Computed values

LC-ωPBE-D3(BJ)/SMD//B3LYP-D4 predicts that the reaction SiF3-SiH2SiH3 + F⁻ (Si-Si cleavage, aqueous, Si cluster model) (1 M etchant, 3 more waters treated explicitly, associative channel, distinct from the lowest-lying path found) (remark: this method missed its lab check; rough, as a constrained structure stands in for a saddle) has a Gibbs energy barrier at 25 °C (largest rise from the reactants or any minimum reached first) of 91.7 kJ/mol.

r2SCAN + transition-state theory with a kT/h prefactor gives an O vacancy near the interface of SiO2 on relaxed Si0.25Ge0.75(001) (0.1 Å into the Si0.25Ge0.75 from interface 1, total charge 0, reaction: Si-Si + H2 → Si-H + H-Si) (remark: one path at one site in one model; may include a change elsewhere in the stack; not checked against measurements) a log10 of the zero-point-corrected reverse rate per second (at 125 °C) of -11.3 and a log10 of the zero-point-corrected reverse rate per second (at 400 °C) of -1.2.

HISS predicts that regular Al–O bond, near-interface, SiO2 on Al0.25Ga0.75N polar faces (0.1 Å into the amorphous SiO2 from interface 1, the metal face, (0001), of Al0.25Ga0.75N against SiO2, total charge 0, reaction: Al-O + H2 → Al-H + H-O) (remark: one path at one site in one model; not checked against measurements) has a reverse barrier of 0.16 eV.

transition-state theory on HSE06-D3(BJ)//r2SCAN+rVV10 gives the reaction O-BEt2* + NH3 → O-BEt(NH2)* + C2H6 (co-reactant's ligand exchange; following O-H* + BEt3 → O-BEt2* + C2H6; the grafted B is bonded to one O of the surface) on α-cristobalite SiO2(101) with 4.9 single silanols per nm² (1.63 nm² cell) (remark: r2SCAN+rVV10 missed its lab check on barriers) a log10 of the rate constant of crossing the barrier in s⁻¹ (from the adsorbed state, 300 °C) of -0.5 and a log10 of the rate constant of crossing the barrier in s⁻¹ (from the adsorbed state, 400 °C) of 1.3.

r2SCAN-D4/SMD//B3LYP-D4 predicts that the cleavage of the Si–H bond in the Si(SiH3)3–H cluster model of silicon by F⁻ in aqueous solution (no further explicit solvent waters, etchant at 1 M, associative pathway) (remark: this method missed its lab check; the vibrations don't confirm a saddle; with so few waters the separated reactants lie too high, so the etchant seems too reactive) has a Gibbs energy of the first transition state relative to the separated reactants (Si-F forms, 25 °C) of 4.1 kJ/mol.

G0W0@ωB97X-D3(BJ)//ωB97X-D3(BJ) gives gaseous V(OiPr)3 (name: triisopropoxovanadium) (remark: not checked against measurements) a binding energy of occupied level 13 (counted from the highest, with levels of like energy grouped) of 13.8 eV, a binding energy of occupied level 14 (counted from the highest, with levels of like energy grouped) of 14.7 eV, a binding energy of occupied level 15 (counted from the highest, with levels of like energy grouped) of 15.2 eV, a binding energy of occupied level 16 (counted from the highest, with levels of like energy grouped) of 15.6 eV, a binding energy of occupied level 17 (counted from the highest, with levels of like energy grouped) of 16.0 eV and a binding energy of occupied level 18 (counted from the highest, with levels of like energy grouped) of 16.4 eV.

rev-vdW-DF2 with HSE06 band edges gives a Fe_i center in 2H-molybdenum(IV) selenide (using elemental reference phases for the atomic chemical potentials) (remark: a lower state may be missing; not checked against measurements) a formation energy with Fermi level in mid gap of 2.33 eV and a most stable charge with Fermi level in mid gap of 0.00 e.

PBEsol on r2SCAN geometries gives Mo substituted at the Ru position in non-crystalline Ru50Ta50 (avg. over sites) (remark: not checked against measurements; a learned potential made the glass; only 1 site gave a value; sites were chosen for an easy hop of the host's atom) a binding energy to a neighbouring Ru vacancy (positive if they attract) of -0.10 eV.

PBEsol predicts that the band of the bend of SiH bonded to Ge and two Si (2 modes per cell) at the reacting site after the step Ge2H6(g) → Ge2H5* + H* (at the two atoms of one dimer (bare Si and bare Ge)) on otherwise H-covered Si(001)-2×1 (2.4 nm² cell) (remark: not checked against measurements; the product may have lower forms) has an infrared intensity (per cell, field normal to the surface) of 28 km/mol.

harmonic transition-state theory on rev-vdW-DF2 predicts that the reaction CH3CH2OH* → CH3CH2O* + H* on Mo(110) precovered with 10.7 CO per nm² (1.12 nm² cell) (remark: this method missed its lab check on clean surfaces' barriers; any barrier to entering the layer is left out) has a log10 of the reaction probability per collision from the gas (300 °C, if the layer doesn't block it) of -3.9.

LAK on r2SCAN geometries predicts that an O atom (bonded to 1 In and 2 Ga; 2.79 Å from the defect) at interstitial H (charge -1; as a hydroxyl; nearest metals Ga at 2.4 Å, In at 2.6 Å, Ga at 2.6 Å, Ga at 2.9 Å and In at 3.2 Å) in amorphous In-Ga oxide (In:Ga = 1:5) (remark: such values missed their lab check; a learned potential made the glass; metals trap two of the electrons, and in HSE06 such forms are almost never as stable as charge +1; includes a lasting rearrangement of the glass) has a quadrupole coupling C_Q of ¹⁷O of 4.93 MHz.

HSE06 gives N on O's site next to interstitial Cu in monoclinic HfO2 (space group P21/c) (charge +1, spin 1/2, on the O site with 3 Hf at a mean 2.08 Å, about C1 symmetry, nucleus: Cu with 1 N at 1.90 Å, 3 O at 1.94 to 1.95 Å and 2 Hf at 2.52 to 2.54 Å, part of the defect and with the most spin) a net spin on the atom (in its Voronoi cell) of 0.579 electrons, a net s spin on the atom (in its PAW sphere) of 0.002 electrons, a net p spin on the atom (in its PAW sphere) of -0.004 electrons and a net d spin on the atom (in its PAW sphere) of 0.590 electrons.